First-principles data

| crystal | space group | functional | result |
|---|---|---|---|
| cobalt sulfarsenide (CoAsS) | P2$_1$3 | r²SCAN, without spin-orbit coupling, at 300 K | density-of-states mass of the electrons 7.00 mₑ; density-of-states mass of the holes 2.92 mₑ |
| GaAlN$_2$ | Pmc2$_1$ | a calculation of effective masses (r²SCAN on HSE06's structure, without spin-orbit coupling) | density-of-states mass of the electrons 0.26 mₑ; density-of-states mass of the holes 2.31 mₑ; mean hole mass 1.58 mₑ; electrons' least distance to the next band, among the states near their edge 2.07 eV; electron mass in the lightest direction 0.26 mₑ; electron mass in the heaviest direction 0.28 mₑ |
| Na$_3$Mg$_2$SbO$_6$ | C2/m | r²SCAN+rVV10 | density-of-states mass of the electrons 0.41 mₑ; density-of-states mass of the holes 13.23 mₑ; electrons' least distance to the next band, among the states near their edge 3.77 eV; electron mass in the lightest direction 0.40 mₑ; electron mass in the heaviest direction 0.46 mₑ; distance from the electrons' edge to the other spin's 0.00 eV |
| MgAl$_2$Se$_4$ | R$\bar{3}$m | r²SCAN+rVV10 | density-of-states mass of the electrons 0.21 mₑ; density-of-states mass of the holes 5.33 mₑ; electrons' least distance to the next band, among the states near their edge 0.41 eV; electron mass in the lightest direction 0.18 mₑ; electron mass in the heaviest direction 0.34 mₑ; distance from the electrons' edge to the other spin's 0.00 eV |